ordered In0.5Al0.5P [No. 115], rhodium-on-aluminum substitution (Rh_Al) / DD-RSH-CAM / distance from the Rh atom to its nearest neighbour, P (charge +2) 2.26 Å / displacement of the Rh atom from the lattice site (charge +2) 0.00 Å / distance from the Rh atom to its nearest neighbour, P (charge +1) 2.29 Å / displacement of the Rh atom from the lattice site (charge +1) 0.12 Å / distance from the Rh atom to its nearest neighbour, P (charge 0) 2.30 Å / displacement of the Rh atom from the lattice site (charge 0) 0.28 Å